{"compound": "Si solute at the bcc Mo Σ17(530)[001] STGB", "system": "1.15 at/nm² of solute", "method": "RPBE", "remark": "the same calculation in r2SCAN missed its lab check", "min. E_seg, E(most stable segregation site) − E(most stable site in bulk Mo) [eV]": -0.57}